Calculated properties

crystal & functional & remark & result \\
\hline
the gas-phase reaction [LiCl]2 → 2 LiCl & a collision-limit estimate on ωB97M(2)//PBE0-D3(BJ) & not checked against measurements & log10 of the upper-bound first-order rate constant (s⁻¹) in the high-pressure limit at 200 °C -6.5; log10 of the upper-bound first-order rate constant (s⁻¹) in the high-pressure limit at 300 °C -2.6; log10 of the upper-bound first-order rate constant (s⁻¹) in the high-pressure limit at 400 °C 0.2 \\
the gas-phase reaction ZrCl3(NiPr2) → ZrCl3 + NiPr2 & a collision-limit estimate on CCSD(T)//PBE0-D3(BJ) & not checked against measurements & log10 of the upper-bound first-order rate constant (s⁻¹) in the high-pressure limit at 200 °C -23.3; log10 of the upper-bound first-order rate constant (s⁻¹) in the high-pressure limit at 300 °C -15.7; log10 of the upper-bound first-order rate constant (s⁻¹) in the high-pressure limit at 400 °C -10.4 \\
gas-phase reaction BBr3(SMe2) → BBr3 + Me2S & a collision-limit estimate on PBE0-D3(BJ) & not checked against measurements & log10 of the upper-bound first-order rate constant (s⁻¹) in the high-pressure limit at 200 °C 8.6; log10 of the upper-bound first-order rate constant (s⁻¹) in the high-pressure limit at 300 °C 10.3; log10 of the upper-bound first-order rate constant (s⁻¹) in the high-pressure limit at 400 °C 11.4 \\
gas-phase reaction [BH2(NEt2)]2 → 2 BH2(NEt2) & a collision-limit estimate on ωB97M-V//PBE0-D3(BJ) & not checked against measurements & log10 of the upper-bound first-order rate constant (s⁻¹) in the high-pressure limit at 200 °C 11.7 \\